First-principles data

formula & symmetry & case & theory & remark & result \\
\hline
Si5C2Ge3 & R3m & at 4 GPa & r2SCAN meta-GGA & - & min. optical phonon freq. at Γ (imag. as negative) 67.27 1/cm \\
WTaS₄ & P6̄m2 & - & rVV10 & without LO-TO splitting & highest phonon wavenumber at q = 0 (without LO–TO splitting) 399 1/cm \\